First-principles data

With r2SCAN meta-GGA, we obtain for a Nb substitutional on Ti in B27-titanium monoboride (on 1 of 16 sublattice sites) a near-Fermi-level density of states (DOS, window half-width ≈ 0.4 eV) of 0.467 states/eV per atom.

Calculations on the (10-11) face of CoAl (cobalt monoaluminide) [R-3m, No. 166] (9.3-Å-thick slab) with GGA-PBE yield a near-Fermi-level density of states (DOS, window half-width ≈ 0.2 eV) of 0.676 states/eV per atom and a largest atomic spin magnetic moment of 1.380 Bohr magnetons.

With GGA-PBEsol, we obtain for a (10-10) film of CrSb (about 10 Å thick, with P for the outermost Sb) a total magnetic moment per atom of 1.50 Bohr magnetons per atom.

Calculations on TaNb$_{2}$N$_{3}$ [P-6m2, No. 187] with PET-OMat-S (machine-learned potential) yield a volume of 11.1 Å³ per atom.

With HSE06@PBE, we obtain for an atomically thin sheet of berndtite (tin(IV) sulfide) [P-3m1, No. 164] (4-layer) an EA of 4.98 eV. In experiments on SnS2 (P-3m1), the electron affinity is 4.24 eV.

Calculations on the MnZn(110) surface [Pm-3m, No. 221] (6.2-Å-thick slab) with GGA-PBEsol yield a near-Fermi-level density of states (DOS, window half-width ≈ 0.2 eV) of 0.869 states/eV per atom and a largest atomic spin magnetic moment of 3.336 Bohr magnetons.

With GGA-PBE, we obtain for Pd3Zn [P63/mmc] a volume of 15.0 Å³ per atom.

With GGA-PBEsol, we obtain for the (001) face of Al (aluminium) (4.0-Å-thick slab) a specific surface energy of 1.15 J/m². As measured, Al (fcc, Fm-3m) has a mean surface energy of 1.1 J/m².

With GGA-PBE, we obtain for ScAlSb$_{2}$ [R3m, No. 160] a unit cell dimension a of 4.469 Å and a lattice constant c of 23.03 Å.

Calculations on CaMg9FeCo [P-6m2] with GGA-PBEsol (remark: doubtful: the cell and its end members may not have kept one structure) yield a formation energy referenced to the P6/mmm phases of CaMg$_{9}$Co$_{2}$ and CaMg$_{9}$Fe$_{2}$ of 6.896 meV per atom.

With PBE+D3(BJ), we obtain for RhAsI [P3m1, No. 156] a calculated electronic band gap of 0.00 eV.

Calculations on the TiSiN$_{2}$O(010) surface [Cc, No. 9] (8.7-Å-thick slab) with PW91 yield a calculated minimum direct energy gap of 1.722 eV.

With HSE06@PBE, we obtain for the (11-20) surface of Zn2STe [P3m1] (6.1 Å film) an ionisation energy of 6.16 eV.

Calculations on Na$_{2}$CoFeF$_{6}$ [C2/m, No. 12] with GGA-PBE yield a volume of 12.1 Å³ per atom.

With GGA-PBEsol, we obtain for a neutral O interstitial in ilmenite-type MnGeO3 [R-3] (40-atom cell, from the pure elements) a formation enthalpy of 2.11 eV.

Calculations on the LiAg(10-10) surface [R-3m, No. 166] (5.1-Å-thick slab) with GGA-PBE yield a mean NN distance of 2.716 Å, a geometric slab thickness excluding atomic radii of 4.782 Å and a closest atom–atom distance of 2.580 Å.